compound  symmetry  functional  remark  result
Ag2MgSiS3Se  Cm  DFT (PBEsol)  doubtful  hole effective mass (harmonic mean over directions) 0.877 mₑ
Cs2CuAuCl6  I4/mmm  r2SCAN meta-GGA  -  hole effective mass (harmonic mean over directions) 0.336 mₑ
HgBeS2  Pmc21  SCAN+rVV10  -  hole effective mass (harmonic mean over directions) 0.492 mₑ
Al2Ga3AsSb4  Imm2  r2SCAN+D4  -  hole effective mass (harmonic mean over directions) 0.119 mₑ
Ca2BeO3  Imm2  r2SCAN meta-GGA  doubtful  hole effective mass (harmonic mean over directions) 5.388 mₑ
AuY2LiO2Te2  P-4m2  r2SCAN meta-GGA  -  hole effective mass (harmonic mean over directions) 0.454 mₑ
Nb2O2I3Br  P1  HSE06+D3(BJ)  doubtful  hole effective mass (harmonic mean over directions) 3.055 mₑ
SnBe2SiP4  I-4  r2SCAN meta-GGA  -  hole effective mass (harmonic mean over directions) 0.272 mₑ
Ti3ZrMg2O10  Cm  r2SCAN meta-GGA  doubtful  hole effective mass (harmonic mean over directions) 3.723 mₑ
YAgGe2S4  P2/m  DFT (PBEsol)  doubtful: the gap is so narrow that the bands may be inverted  hole effective mass (harmonic mean over directions) 0.231 mₑ
HfSiGe2O8  P2/m  r2SCAN meta-GGA  -  hole effective mass (harmonic mean over directions) 1.688 mₑ
Au2RbCs3P2  Pm  DFT (PBEsol)  -  hole effective mass (harmonic mean over directions) 0.905 mₑ; Hill shear modulus 6.91 GPa; VRH-averaged elastic modulus E 18.54 GPa; ν_VRH 0.342; vL (polycrystal) 2.192 km s⁻¹
Al2NP  P3m1  HSE06 hybrid DFT  doubtful: the gap is so narrow that the bands may be inverted  hole effective mass (harmonic mean over directions) 0.410 mₑ
CdMg4S5  I-4m2  TASK  doubtful  hole effective mass (harmonic mean over directions) 1.023 mₑ
Ca3S2BrCl  Cm  DFT (PBEsol)  doubtful  hole effective mass (harmonic mean over directions) 0.897 mₑ
GaCsTe2  P-1  DFT (PBEsol)  -  hole effective mass (harmonic mean over directions) 0.817 mₑ; relative energy vs. the C2/c polymorph 2.07 meV atom⁻¹
BiAu2Cs4Sb  Amm2  AK13  doubtful  hole effective mass (harmonic mean over directions) 2.251 mₑ
ZnInAlTe4  I-4  r2SCAN meta-GGA  -  hole effective mass (harmonic mean over directions) 0.296 mₑ
KTlInNbTe4  I222  DFT (PBEsol)  -  hole effective mass (harmonic mean over directions) 0.408 mₑ; Hill shear modulus 5.22 GPa; VRH-averaged elastic modulus E 14.30 GPa; ν_VRH 0.369; vL (polycrystal) 2.085 km s⁻¹
IrAuS2  R-3m  MGGAC  -  hole effective mass (harmonic mean over directions) 0.678 mₑ
Na2CsSb  R-3m  DFT (PBEsol)  -  hole effective mass (harmonic mean over directions) 0.206 mₑ; Hill shear modulus 9.10 GPa; VRH-averaged elastic modulus E 21.31 GPa; elastic stiffness coefficient c11 42.18 GPa; elastic stiffness coefficient c12 9.82 GPa
SnMg4SiO8  P3m1  DFT (PBEsol)  -  hole effective mass (harmonic mean over directions) 3.351 mₑ; Hill shear modulus 38.80 GPa; VRH-averaged elastic modulus E 103.8 GPa; elastic stiffness coefficient c11 145.9 GPa; elastic stiffness coefficient c12 78.02 GPa
NaBeSb  P-6m2  r2SCAN meta-GGA  -  hole effective mass (harmonic mean over directions) 0.410 mₑ
SiC3O8  C2  r2SCAN meta-GGA  doubtful  hole effective mass (harmonic mean over directions) 2.802 mₑ
Cs2Li2ThO4  C2/m  DFT (PBEsol)  -  hole effective mass (harmonic mean over directions) 2.423 mₑ; Hill shear modulus 23.56 GPa; VRH-averaged elastic modulus E 61.45 GPa; ν_VRH 0.304; vL (polycrystal) 3.662 km s⁻¹
Sr4GeS5  I4  r2SCAN+rVV10  -  hole effective mass (harmonic mean over directions) 1.611 mₑ
AlPd2Zr2Sb  I-42d  r2SCAN meta-GGA  doubtful  hole effective mass (harmonic mean over directions) 0.914 mₑ
MgBa4Te5  I4/mmm  BLYP  -  hole effective mass (harmonic mean over directions) 0.523 mₑ
PtZn2O4  Cmmm  HSE06 hybrid DFT  doubtful  hole effective mass (harmonic mean over directions) 0.960 mₑ
SrBa2S3  P-3m1  EV93  -  hole effective mass (harmonic mean over directions) 0.686 mₑ
CdNaCsS2  I-4m2  TPSS  -  hole effective mass (harmonic mean over directions) 0.923 mₑ
ZnGa2SnN4  I-42m  DFT (PBEsol)  -  hole effective mass (harmonic mean over directions) 0.219 mₑ; Hill shear modulus 83.46 GPa; VRH-averaged elastic modulus E 214.7 GPa; elastic stiffness coefficient c11 226.1 GPa; elastic stiffness coefficient c12 135.7 GPa